compound & space group & functional & ρ [g/cm^3] & formation energy ΔEcp relative to the most competing phases [meV per atom] & cohesive energy per atom [eV per atom] & experimental value \\
\hline
Co₃O₄ & Pmma & r2SCAN meta-GGA & 6.14 & 85 & 4.93 & Co3O4 (cubic, Fd-3m): cohesive energy = 4.6535 eV per atom (0 K); Co3O4 (spinel, Fd-3m): density = 6.04 g/cm³ (X-ray) \\